Simulation summary

| formula | symmetry | method | result |
|---|---|---|---|
| Ge$_2$SbO$_6$ | C2/c | r²SCAN | field gradient Vzz (Ge) 5.51 ×10²¹ V/m²; field gradient's asymmetry (Ge) 0.38; quadrupole coupling size (Ge) 26.1 MHz; highest NQR line (Ge) 4.30 MHz; field gradient Vzz (Sb) 4.04 ×10²¹ V/m²; field gradient's asymmetry (Sb) 0.74 |
| CrMnNi2 | I-4m2 | r²SCAN + spin-orbit coupling | spin magnetisation 0.25 T |
| C$_9$H$_4$ClErN$_2$O$_8$ | P$\bar{1}$ | r²SCAN+rVV10 | electron mass (at 24° from the normal to the bc plane) 13 m_e; electron mass (at 19° from [110]) 17 m_e; electron mass (at 9° from [011]) 20 m_e |
| HgFeBrF$_4$ | C2/m | r²SCAN+U+rVV10 | hole density of states mass 9.4 m_e; effective density of valence states at 300 K 7.3e+20 per cm³; distance to the next valence band of its spin 0.44 eV |
| Sc4Te3Se | Cmmm | r²SCAN | mean Bader charge (Sc) 1.52 e; mean Bader charge (Te) -1.44 e; mean Bader charge (Se) -1.77 e |
| HfPN3 | C2/c | r²SCAN shifted to the HSE06 gap | refractive index at long wavelengths 2.40; electronic permittivity 5.76; refractive index at 589 nm 2.48; birefringence at long wavelengths 0.132; birefringence at 589 nm 0.149; Abbe number 26 |
| Ba$_2$Pd$_5$Ge$_4$ | Cmce | r²SCAN | quadrupole coupling size (Ge) 38.5 MHz; highest NQR line (Ge) 6.39 MHz |
| Tl$_2$PaU$_2$S$_6$ | C2/m | r²SCAN+rVV10 | electron mass (along a) 1.5 m_e; electron mass (along b) 1.6 m_e |